Relaxed structures from a DFT study of SiF4 adsorbed on bare Ta(110)

They can include metastable forms and reference structures, such as a clean host or a free molecule. Learned potentials proposed many of the starting structures, and made any amorphous part.

A slab (F4SiTa64), relaxed in r2SCAN+rVV10 with the first 32 atoms held:
69
Lattice="11.4097 0 0 -3.8032 10.7572 0 0 0 24" pbc="T T F"
Ta 0.951 1.345 5
Ta 3.803 1.345 5
Ta 6.656 1.345 5
Ta 9.508 1.345 5
Ta 0 4.034 5
Ta 2.852 4.034 5
Ta 5.705 4.034 5
Ta 8.557 4.034 5
Ta -0.951 6.723 5
Ta 1.902 6.723 5
Ta 4.754 6.723 5
Ta 7.606 6.723 5
Ta -1.902 9.412 5
Ta 0.951 9.412 5
Ta 3.803 9.412 5
Ta 6.656 9.412 5
Ta 0 0 7.329
Ta 2.852 0 7.329
Ta 5.705 0 7.329
Ta 8.557 0 7.329
Ta -0.951 2.689 7.329
Ta 1.902 2.689 7.329
Ta 4.754 2.689 7.329
Ta 7.606 2.689 7.329
Ta -1.902 5.379 7.329
Ta 0.951 5.379 7.329
Ta 3.803 5.379 7.329
Ta 6.656 5.379 7.329
Ta -2.852 8.068 7.329
Ta 0 8.068 7.329
Ta 2.852 8.068 7.329
Ta 5.705 8.068 7.329
Ta 0.936 1.314 9.595
Ta 9.523 1.341 9.644
Ta 8.561 4.02 9.648
Ta -0.956 6.723 9.643
Ta 4.763 6.728 9.632
Ta 7.608 6.719 9.637
Ta -1.897 9.412 9.649
Ta 0.953 9.419 9.64
Ta 3.815 9.412 9.637
Ta 6.661 9.41 9.643
Ta 6.674 1.34 9.65
Ta 3.802 1.351 9.654
Ta 0.007 4.029 9.666
Ta 5.694 4.033 9.689
Ta 2.86 4.061 9.67
Ta 1.892 6.723 9.659
Ta 9.497 5.381 11.846
Ta 2.845 8.087 11.843
Ta 2.877 0.008 11.911
Ta 1.89 2.635 11.855
Ta 7.7 2.624 11.9
Ta -0.934 2.663 11.91
Ta 6.66 5.385 11.93
Ta 5.699 8.037 11.891
Ta -0.036 8.1 11.861
Ta 8.518 8.075 11.876
Ta -3.769 10.75 11.893
Ta 4.809 10.739 11.888
Ta 1.935 10.751 11.87
Ta 4.762 2.621 11.962
Ta 0.898 5.409 12.049
Ta 3.78 5.489 11.967
F 6.233 3.652 13.261
Si 2.296 3.842 14.058
F 3.715 4.801 14.106
F 1.295 5.198 14.266
F 2.309 3.297 15.544

A slab (F4SiTa64), relaxed in r2SCAN+rVV10 with the first 32 atoms held:
69
Lattice="11.4097 0 0 -3.8032 10.7572 0 0 0 24" pbc="T T F"
Ta 0.951 1.345 5
Ta 3.803 1.345 5
Ta 6.656 1.345 5
Ta 9.508 1.345 5
Ta 0 4.034 5
Ta 2.852 4.034 5
Ta 5.705 4.034 5
Ta 8.557 4.034 5
Ta -0.951 6.723 5
Ta 1.902 6.723 5
Ta 4.754 6.723 5
Ta 7.606 6.723 5
Ta -1.902 9.412 5
Ta 0.951 9.412 5
Ta 3.803 9.412 5
Ta 6.656 9.412 5
Ta 0 0 7.329
Ta 2.852 0 7.329
Ta 5.705 0 7.329
Ta 8.557 0 7.329
Ta -0.951 2.689 7.329
Ta 1.902 2.689 7.329
Ta 4.754 2.689 7.329
Ta 7.606 2.689 7.329
Ta -1.902 5.379 7.329
Ta 0.951 5.379 7.329
Ta 3.803 5.379 7.329
Ta 6.656 5.379 7.329
Ta -2.852 8.068 7.329
Ta 0 8.068 7.329
Ta 2.852 8.068 7.329
Ta 5.705 8.068 7.329
Ta 3.812 1.346 9.643
Ta 0 4.043 9.637
Ta 2.847 4.037 9.636
Ta 5.686 4.039 9.637
Ta -0.951 6.712 9.633
Ta 1.896 6.725 9.633
Ta 4.747 6.725 9.645
Ta -1.896 9.41 9.639
Ta 0.957 9.408 9.642
Ta 3.793 9.409 9.634
Ta 0.95 1.344 9.651
Ta 6.667 1.341 9.656
Ta 9.503 1.355 9.697
Ta 8.57 4.036 9.673
Ta 7.597 6.724 9.658
Ta 6.651 9.418 9.654
Ta 5.724 0.02 11.888
Ta 1.939 2.676 11.866
Ta 4.715 2.728 11.872
Ta -1.884 5.369 11.922
Ta 0.943 5.369 11.885
Ta 3.756 5.41 11.898
Ta 6.525 5.415 11.886
Ta -0.009 8.032 11.873
Ta -2.85 8.094 11.862
Ta 2.806 8.094 11.875
Ta 5.688 8.061 11.878
Ta -3.725 10.708 11.86
Ta -0.911 10.739 11.877
Ta 7.633 2.645 11.973
Ta -0.85 2.734 12
Ta 4.698 10.712 11.978
F 7.951 4.679 13.286
Si 8.766 1.79 14.125
F 9.058 0.158 14.27
F 10.363 2.29 14.271
F 8.223 2.163 15.563

A slab (F4SiTa64), relaxed in r2SCAN+rVV10 with the first 32 atoms held:
69
Lattice="11.4097 0 0 -3.8032 10.7572 0 0 0 24" pbc="T T F"
Ta 0.951 1.345 5
Ta 3.803 1.345 5
Ta 6.656 1.345 5
Ta 9.508 1.345 5
Ta 0 4.034 5
Ta 2.852 4.034 5
Ta 5.705 4.034 5
Ta 8.557 4.034 5
Ta -0.951 6.723 5
Ta 1.902 6.723 5
Ta 4.754 6.723 5
Ta 7.606 6.723 5
Ta -1.902 9.412 5
Ta 0.951 9.412 5
Ta 3.803 9.412 5
Ta 6.656 9.412 5
Ta 0 0 7.329
Ta 2.852 0 7.329
Ta 5.705 0 7.329
Ta 8.557 0 7.329
Ta -0.951 2.689 7.329
Ta 1.902 2.689 7.329
Ta 4.754 2.689 7.329
Ta 7.606 2.689 7.329
Ta -1.902 5.379 7.329
Ta 0.951 5.379 7.329
Ta 3.803 5.379 7.329
Ta 6.656 5.379 7.329
Ta -2.852 8.068 7.329
Ta 0 8.068 7.329
Ta 2.852 8.068 7.329
Ta 5.705 8.068 7.329
Ta 6.652 1.343 9.626
Ta 3.804 1.35 9.637
Ta -0.005 4.038 9.64
Ta 2.847 4.038 9.642
Ta 5.709 4.031 9.633
Ta 8.558 4.038 9.626
Ta 4.748 6.727 9.642
Ta 7.602 6.721 9.637
Ta 3.797 9.416 9.64
Ta 0.948 1.348 9.659
Ta 9.507 1.346 9.651
Ta -0.972 6.734 9.653
Ta 1.895 6.728 9.67
Ta -1.909 9.418 9.693
Ta 0.934 9.429 9.654
Ta 6.652 9.414 9.659
Ta 5.68 0.016 11.868
Ta 11.318 0.065 11.868
Ta -0.957 2.723 11.879
Ta 1.889 2.739 11.877
Ta 4.775 2.676 11.874
Ta 7.609 2.688 11.866
Ta 3.871 5.331 11.854
Ta 0.944 5.371 11.923
Ta 6.676 5.364 11.874
Ta 9.485 5.396 11.868
Ta 2.858 8.076 11.924
Ta 5.654 8.063 11.877
Ta 4.72 10.752 11.879
Ta 2.875 0.072 12.009
Ta 8.497 8.023 12.009
Ta -0.102 8.14 11.96
F 1.426 7.06 13.256
Si -1.23 8.938 14.12
F -2.864 8.581 14.271
F -1.438 10.598 14.272
F -0.694 8.559 15.56

A slab (F4SiTa64), relaxed in rev-vdW-DF2 with the first 32 atoms held:
69
Lattice="11.4314 0 0 -3.8105 10.7776 0 0 0 24.0456" pbc="T T F"
Ta 0.953 1.348 5.009
Ta 3.81 1.348 5.009
Ta 6.669 1.348 5.009
Ta 9.526 1.348 5.009
Ta 0 4.042 5.009
Ta 2.857 4.042 5.009
Ta 5.716 4.042 5.009
Ta 8.573 4.042 5.009
Ta -0.953 6.736 5.009
Ta 1.906 6.736 5.009
Ta 4.763 6.736 5.009
Ta 7.621 6.736 5.009
Ta -1.906 9.43 5.009
Ta 0.953 9.43 5.009
Ta 3.81 9.43 5.009
Ta 6.669 9.43 5.009
Ta 0 0 7.343
Ta 2.857 0 7.343
Ta 5.716 0 7.343
Ta 8.573 0 7.343
Ta -0.953 2.694 7.343
Ta 1.906 2.694 7.343
Ta 4.763 2.694 7.343
Ta 7.621 2.694 7.343
Ta -1.906 5.389 7.343
Ta 0.953 5.389 7.343
Ta 3.81 5.389 7.343
Ta 6.669 5.389 7.343
Ta -2.857 8.083 7.343
Ta 0 8.083 7.343
Ta 2.857 8.083 7.343
Ta 5.716 8.083 7.343
Ta 0.958 1.344 9.69
Ta 3.802 1.341 9.694
Ta 6.669 1.35 9.67
Ta 9.539 1.342 9.669
Ta 0.01 4.031 9.669
Ta 2.852 4.034 9.667
Ta 5.723 4.041 9.654
Ta 8.583 4.035 9.666
Ta -0.955 6.734 9.67
Ta 1.905 6.74 9.655
Ta 4.763 6.736 9.65
Ta 7.624 6.729 9.654
Ta -1.903 9.441 9.694
Ta 0.942 9.438 9.674
Ta 3.806 9.429 9.655
Ta 6.674 9.439 9.667
Ta -0.939 2.685 11.908
Ta 4.809 2.709 11.867
Ta 7.614 2.704 11.907
Ta 0.964 5.396 11.883
Ta 3.798 5.401 11.862
Ta 6.675 5.384 11.903
Ta 9.515 5.392 11.907
Ta 8.575 8.035 11.867
Ta 0.015 8.058 11.907
Ta 2.87 8.075 11.903
Ta 5.7 8.091 11.862
Ta 1.934 10.772 11.907
Ta 4.76 10.765 11.883
Ta 11.402 0.02 12.043
Ta 1.876 2.715 12.043
Ta -0.87 10.719 12.02
Si 1.191 1.179 14.221
F 2.257 2.621 14.19
F -3.624 10.471 14.191
F 2.565 0.207 14.367
F 0.661 1.554 15.68

A slab (F4SiTa64), relaxed in vdW-DF2 with the first 32 atoms held:
69
Lattice="11.7143 0 0 -3.9048 11.0444 0 0 0 24.6408" pbc="T T F"
Ta 0.976 1.381 5.133
Ta 3.905 1.381 5.133
Ta 6.834 1.381 5.133
Ta 9.762 1.381 5.133
Ta 0 4.142 5.133
Ta 2.928 4.142 5.133
Ta 5.857 4.142 5.133
Ta 8.786 4.142 5.133
Ta -0.976 6.902 5.133
Ta 1.953 6.902 5.133
Ta 4.881 6.902 5.133
Ta 7.809 6.902 5.133
Ta -1.953 9.663 5.133
Ta 0.976 9.663 5.133
Ta 3.905 9.663 5.133
Ta 6.834 9.663 5.133
Ta 0 0 7.525
Ta 2.928 0 7.525
Ta 5.857 0 7.525
Ta 8.786 0 7.525
Ta -0.976 2.761 7.525
Ta 1.953 2.761 7.525
Ta 4.881 2.761 7.525
Ta 7.809 2.761 7.525
Ta -1.953 5.523 7.525
Ta 0.976 5.523 7.525
Ta 3.905 5.523 7.525
Ta 6.834 5.523 7.525
Ta -2.928 8.283 7.525
Ta 0 8.283 7.525
Ta 2.928 8.283 7.525
Ta 5.857 8.283 7.525
Ta 0.976 1.38 9.93
Ta 3.895 1.389 9.909
Ta 6.833 1.38 9.915
Ta 9.772 1.372 9.91
Ta 0.011 4.135 9.91
Ta 2.92 4.131 9.917
Ta 5.862 4.143 9.895
Ta 8.796 4.134 9.913
Ta -0.976 6.903 9.914
Ta 1.952 6.906 9.896
Ta 4.881 6.903 9.89
Ta 7.81 6.899 9.895
Ta -1.963 9.67 9.909
Ta 0.965 9.672 9.912
Ta 3.901 9.663 9.896
Ta 6.841 9.675 9.917
Ta 3.907 5.522 12.15
Ta 5.857 8.28 12.15
Ta 4.907 2.776 12.169
Ta 7.793 2.767 12.201
Ta 10.734 2.764 12.165
Ta 0.985 5.549 12.169
Ta 6.841 5.517 12.196
Ta 9.75 5.535 12.201
Ta 0.015 8.268 12.201
Ta 2.926 8.286 12.197
Ta 8.781 8.254 12.169
Ta -0.97 11.041 12.165
Ta 1.971 11.034 12.201
Ta 4.86 11.028 12.169
Ta 0.011 0.016 12.404
Ta 1.941 2.745 12.404
F 2.048 2.889 14.587
F 7.718 10.911 14.587
Si 0.98 1.377 14.715
F 2.049 0.62 15.667
F -0.095 2.138 15.658

A slab (F4SiTa64), relaxed in rev-vdW-DF2 with the first 32 atoms held:
69
Lattice="11.4314 0 0 -3.8105 10.7776 0 0 0 24.0456" pbc="T T F"
Ta 0.953 1.348 5.009
Ta 3.81 1.348 5.009
Ta 6.669 1.348 5.009
Ta 9.526 1.348 5.009
Ta 0 4.042 5.009
Ta 2.857 4.042 5.009
Ta 5.716 4.042 5.009
Ta 8.573 4.042 5.009
Ta -0.953 6.736 5.009
Ta 1.906 6.736 5.009
Ta 4.763 6.736 5.009
Ta 7.621 6.736 5.009
Ta -1.906 9.43 5.009
Ta 0.953 9.43 5.009
Ta 3.81 9.43 5.009
Ta 6.669 9.43 5.009
Ta 0 0 7.343
Ta 2.857 0 7.343
Ta 5.716 0 7.343
Ta 8.573 0 7.343
Ta -0.953 2.694 7.343
Ta 1.906 2.694 7.343
Ta 4.763 2.694 7.343
Ta 7.621 2.694 7.343
Ta -1.906 5.389 7.343
Ta 0.953 5.389 7.343
Ta 3.81 5.389 7.343
Ta 6.669 5.389 7.343
Ta -2.857 8.083 7.343
Ta 0 8.083 7.343
Ta 2.857 8.083 7.343
Ta 5.716 8.083 7.343
Ta 0.94 1.321 9.617
Ta 6.684 1.345 9.671
Ta 9.54 1.343 9.662
Ta 3.805 1.356 9.67
Ta 0.009 4.039 9.685
Ta 5.703 4.044 9.712
Ta 8.578 4.028 9.668
Ta 2.863 4.066 9.692
Ta -0.957 6.734 9.664
Ta 1.897 6.734 9.677
Ta 4.77 6.739 9.652
Ta 7.619 6.733 9.655
Ta -1.905 9.43 9.664
Ta 0.954 9.437 9.659
Ta 3.82 9.43 9.655
Ta 6.672 9.428 9.66
Ta 2.871 0.011 11.918
Ta 7.713 2.632 11.916
Ta -0.933 2.668 11.924
Ta 1.902 2.651 11.895
Ta 6.667 5.405 11.948
Ta 9.511 5.386 11.87
Ta -0.029 8.113 11.881
Ta 2.847 8.103 11.867
Ta 5.707 8.054 11.906
Ta 8.534 8.087 11.892
Ta -3.779 10.771 11.909
Ta 1.933 10.775 11.888
Ta 4.812 10.761 11.903
Ta 4.763 2.636 11.977
Ta 0.892 5.427 12.049
Ta 3.778 5.49 11.988
F 6.253 3.656 13.304
Si 2.283 3.868 14.12
F 3.699 4.858 14.177
F 1.238 5.208 14.324
F 2.3 3.298 15.616

A slab (F4SiTa64), relaxed in vdW-DF2 with the first 32 atoms held:
69
Lattice="11.7143 0 0 -3.9048 11.0444 0 0 0 24.6408" pbc="T T F"
Ta 0.976 1.381 5.133
Ta 3.905 1.381 5.133
Ta 6.834 1.381 5.133
Ta 9.762 1.381 5.133
Ta 0 4.142 5.133
Ta 2.928 4.142 5.133
Ta 5.857 4.142 5.133
Ta 8.786 4.142 5.133
Ta -0.976 6.902 5.133
Ta 1.953 6.902 5.133
Ta 4.881 6.902 5.133
Ta 7.809 6.902 5.133
Ta -1.953 9.663 5.133
Ta 0.976 9.663 5.133
Ta 3.905 9.663 5.133
Ta 6.834 9.663 5.133
Ta 0 0 7.525
Ta 2.928 0 7.525
Ta 5.857 0 7.525
Ta 8.786 0 7.525
Ta -0.976 2.761 7.525
Ta 1.953 2.761 7.525
Ta 4.881 2.761 7.525
Ta 7.809 2.761 7.525
Ta -1.953 5.523 7.525
Ta 0.976 5.523 7.525
Ta 3.905 5.523 7.525
Ta 6.834 5.523 7.525
Ta -2.928 8.283 7.525
Ta 0 8.283 7.525
Ta 2.928 8.283 7.525
Ta 5.857 8.283 7.525
Ta 0.966 1.355 9.858
Ta 3.897 1.388 9.907
Ta 6.849 1.378 9.908
Ta 9.777 1.374 9.899
Ta 0.015 4.141 9.928
Ta 5.845 4.146 9.947
Ta 8.792 4.126 9.906
Ta 2.936 4.165 9.944
Ta -0.981 6.899 9.898
Ta 1.944 6.901 9.914
Ta 4.888 6.908 9.885
Ta 7.807 6.901 9.892
Ta -1.952 9.664 9.903
Ta 0.977 9.671 9.895
Ta 3.914 9.664 9.891
Ta 6.838 9.66 9.898
Ta 2.943 0.017 12.207
Ta -0.958 2.728 12.21
Ta 1.949 2.709 12.217
Ta 7.924 2.677 12.199
Ta 6.833 5.549 12.232
Ta 9.758 5.514 12.157
Ta 5.847 8.242 12.197
Ta -0.031 8.306 12.165
Ta 2.911 8.307 12.158
Ta 8.743 8.284 12.178
Ta -3.864 11.036 12.196
Ta 1.983 11.043 12.175
Ta 4.934 11.022 12.192
Ta 4.876 2.683 12.254
Ta 0.905 5.581 12.325
Ta 3.888 5.656 12.276
F 6.418 3.727 13.596
Si 2.32 3.929 14.522
F 3.755 4.933 14.496
F 1.266 5.283 14.674
F 2.373 3.414 16.054
